Q: What does r2SCAN give for CrB-type scandium monosilicide(010) surface (Cmcm, orthorhombic)?
A: The work function φ is 2.57 eV.